Simulation summary

MACE-MPA-0 (machine-learned potential) predicts that rhombohedral Al3B2P3As2 (space group R3m, rhombohedral) ((0001) plane strained biaxially by -0.75%) has an E_strain of 1.277 meV/atom and a ⟨σ∥⟩ (tension positive) of -1.504 GPa.

optB86b-vdW gives SnBi2Se2Te2 (space group R3m) (+1.6% biaxial strain in the (0001) plane, other dimensions held) an E_strain of 4.457 meV/atom and a ⟨σ∥⟩ (tension positive) of 1.447 GPa.

optB88-vdW predicts that rhombohedral Pb2SeTe (space group R-3m, rhombohedral) ((0001) plane strained biaxially by +1.5%) has an E_strain of 2.830 meV/atom and a ⟨σ∥⟩ (tension positive) of 0.880 GPa.

DFT-HSE06 predicts that tetragonal Si5C3Ge2 (space group I-4m2, tetragonal) ((001) plane strained biaxially by -1.6%) (remark: doubtful) has an E_strain of 3.952 meV/atom.